Simulation summary

Formula & Symmetry & Case & Functional & Remark & Volume change per Cd atom relative to the pure host [Å3] \\
\hline
W & Im-3m, no. 229 & ordered alloy formed by replacing 1 out of every 16 W atoms with Cd, uncharged W15Cd ordered cell, symmetry Pm-3m & r2SCAN meta-GGA & good to about 1 Å³ & 2.9 \\